First-principles data

Mg₄PtPd₂Ag intermetallic (R3̄m); WC; density of states within about 0.2 eV of the Fermi energy: 0.363 states/eV per atom
Cd₅Zn₃Se₆Te₂ (R3m); PET-MAD-S 1.6 (machine-learned potential); cell volume per atom: 28 Å³ per atom
NaSrHgBi intermetallic (F4̄3m), biaxial ε_∥ = -3%, (001) plane; HSE06 hybrid DFT; cell volume per atom: 30 Å³ per atom
NiAgCu₃ intermetallic (Cm); GGA-PBEsol; cell volume per atom: 12 Å³ per atom